First-principles data

Within MACE-MPA-0 (machine-learned potential), Ru3RhAl4 (P4/mmm) (P4/mmm order with 50% unlike pairs) is found to have a ΔE relative to the Im-3m configuration of 4.170 meV/atom.